| compound | case | functional | remark | result |
|---|---|---|---|---|
| otherwise clean Si(001)-2×1, with its top layer of Ge | reaction CH(CH3)2* → H* + C3H6(g) (β-hydride elimination; the group's β H atom goes to a surface Ge atom that is two bonds from its site) at the two atoms of one dimer (Ge-CH(CH3)2 and Ge-H), 2.36 nm² cell | r2SCAN+rVV10 | a state with two lone dangling bonds may have a lower, spin-polarized form | change in the cell's outward dipole (after the step, with any gaseous product gone, from the surface before the step) -0.17 e Å |
| amorphous indium gallium oxide with an atomic In:Ga ratio of 3:1 | O atom (bonded to 3 In and 1 Ga; 3.56 Å from the defect) at interstitial H (charge -1; as a hydroxyl; nearest metals In at 2.7 Å, In at 2.7 Å, In at 2.7 Å, In at 2.8 Å and In at 2.9 Å) | r²SCAN | not checked against measurements; a learned potential made the glass; it may ionize in a larger cell; metals trap two of the electrons, and in HSE06 such forms are almost never as stable as charge +1; without the cell's charged background, about 0.2 eV higher per unit of positive charge; with the core hole its sign may differ | initial-state O 1s binding-energy shift (relative to its element's mean in the defect-free film) 0.33 eV; initial-state O 1s binding-energy shift (relative to the same atom without the defect) 0.16 eV |
| TaCl5 on the (101) surface of α-cristobalite SiO2 carrying 4.9 Si–CH3 groups per nm² | coverage 0.61 per nm², intact | r2SCAN+rVV10 | - | net Bader charge on the adsorbate -0.02 e; vacuum level shift on adsorption 0.06 eV |
| H interstitial in amorphous In-Ga-Zn-O (In:Ga:Zn = 2:1:2) | charge -1, with H bonded to Ga at 1.75 Å, In at 1.77 Å, and 2.40 Å from the nearest O | r²SCAN | a learned potential made the glass; this method's wavenumbers just missed their lab check | highest harmonic wavenumber of H 1813 cm-1; Bader charge of H -0.42 e |
| InGaZnO4 (amorphous, low density, 5.53 g/cm³) | Ga atom (neighbours O at 1.79, 1.82, 1.88 and 1.90 Å; nearest metal In at 2.96 Å; 3.01 Å from the defect) at interstitial H (charge +1; as a hydroxyl; nearest metals In at 2.6 Å, Ga at 2.6 Å, In at 3.0 Å, Ga at 3.0 Å and Zn at 3.5 Å) | HSE06 ΔSCF on r2SCAN geometries | not checked against measurements; a learned potential made the glass; includes a lasting rearrangement of the glass; without the cell's charged background, about 0.2 eV higher per unit of positive charge | core-level Ga 2p binding-energy shift (relative to its element's mean in the defect-free film) -0.11 eV |
| gaseous YCl3(PH3)⁺ | doublet, cation of: trichloro(phosphine)yttrium | ωB97X-D3(BJ) | - | zero-point energy 0.856 eV; lowest harmonic wavenumber 44 cm-1; highest harmonic wavenumber 2583 cm-1 |
| amorphous InGaZnO_x (In/Ga/Zn molar ratio 1/3/6) | defect-free | r2SCAN ΔSCF | such values missed their lab check; a learned potential made the glass | change in the mean binding-energy difference O 1s less Ga 2p (relative to crystalline β-Ga2O3, mean over 4 quenched samples) -0.20 eV; change in the mean binding-energy difference O 1s less Ga 2p (relative to crystalline β-Ga2O3, lowest of 4 quenched samples) -0.25 eV; change in the mean binding-energy difference O 1s less Ga 2p (relative to crystalline β-Ga2O3, highest of 4 quenched samples) -0.16 eV; scatter (1σ) of the change in the mean binding-energy difference O 1s less Ga 2p (over 4 quenched samples) 0.05 eV; change in the mean binding-energy difference O 1s less In 3d (relative to crystalline In2O3, mean over 4 quenched samples) 0.23 eV; change in the mean binding-energy difference O 1s less In 3d (relative to crystalline In2O3, lowest of 4 quenched samples) 0.07 eV |
| a free-standing (101) film of 5 cation layers cut from tetragonal (P42/nmc) ZrO2 | indexed on a 3.6 × 3.6 × 5.2 Å cell, with 5 H2O taken up on each face per 45 Å² cell | r2SCAN+rVV10 | not checked against measurements; some molecules are loosely bound and turn easily; sensitive to the arrangement of H; the k-mesh can miss a band edge | ionisation energy (face with the higher vacuum level) 6.63 eV; ionisation energy (face with the lower vacuum level) 5.43 eV; electron affinity (face with the higher vacuum level) 1.88 eV; electron affinity (face with the lower vacuum level) 0.67 eV; calculated band gap (counting any surface states) 4.76 eV |
| gas-phase ion-pair formation e⁻ + LaMeCl2 → LaMeCl⁺ + Cl⁻ + e⁻ | - | CCSD(T)//ωB97X-D3(BJ) | not checked against measurements | thermochemical threshold energy at 0 K 7.34 eV |
| surface reaction CH2_ads → CH_ads + H_ads on single-crystal Ir(111) | - | rev-vdW-DF2 | this method missed its lab check; the saddle is mainly another motion than the bond's breaking | activation barrier from the adsorbed reactant 0.07 eV |
| gaseous NFBr | name: bromofluoronitrogen | B2GP-PLYP-D3(BJ)//ωB97X-D3(BJ) | not checked against measurements | vertical ionization energy 10.55 eV; adiabatic ionization energy 10.37 eV; vertical electron affinity 1.27 eV; adiabatic electron affinity (the anion is in loosely held pieces) 1.99 eV; anion vertical detachment energy (the anion is in loosely held pieces) 3.25 eV |
| (100) ScF3 at the fivefold site | reaction Sc* + F* + Si(CH3)3(OCH3)(g) → Sc(OCH3)* + SiF(CH3)3(g) at a top Sc atom (originally bonded to 5 F), 1.62 nm² cell | r2SCAN+rVV10 | not checked against measurements | reaction energy of the ligand's uptake -0.23 eV |
| SiH(NMe2)3 adsorbed on hydroxylated wurtzite ZnO(10-10), with 3.0 terminal OH, 3.0 bridging OH and 3.0 H2O per nm² | coverage 0.75 per nm², intact | r2SCAN+rVV10 | - | net Bader charge on the adsorbate 0.05 e; vacuum level shift on adsorption -0.14 eV |
| P substituting for one Al atom in the outermost atomic layer of Al-terminated θ-CuAl2(001) | - | rev-vdW-DF2 | - | height of P above the clean surface's top atoms 0.11 Å; displacement of P from the lattice site 0.39 Å; distance from P to the nearest Cu 2.40 Å; distance from P to the nearest Al 2.54 Å; Bader charge of P -1.05 e; largest displacement of a host atom 0.50 Å |
| hydroxylated alpha-phase Al2O3 (0001) with 15.3 × 10¹⁴ bridging OH groups per cm² | surface O atom (bonded to H and 2 Al, and to Ta of the adsorbate; donating 2 H bonds to O; level with the adsorbate-free surface's top heavy atom; O-Al 1.88 to 2.02 Å, O-adsorbate Ta 2.30 Å) beside the adsorbed product of the step O-H* + TaCl5 → O-TaCl4* + HCl, coverage 0.73 per nm² | HSE06 ΔSCF on r2SCAN+rVV10 geometries | its lab check passed, but had no case like this; the product may have lower forms | core-level O 1s binding energy (from the vacuum level of the adsorbate-free surface, calibrated to one measured line) 535.95 eV; core-level O 1s binding-energy shift (relative to the substrate's own line) 1.80 eV |
| single Cu atom adsorbed on a pseudomorphic Pd bilayer on W(110) | - | r2SCAN+rVV10 | the added element's arrangement is assumed | distance to the nearest Pd atom (at its lowest site) 2.43 Å; height above the clean surface's outermost atom (at its lowest site) 1.49 Å; Bader charge (at its lowest site) 0.24 e; magnitude of its Hirshfeld spin moment (at its lowest site) 0.00 μB |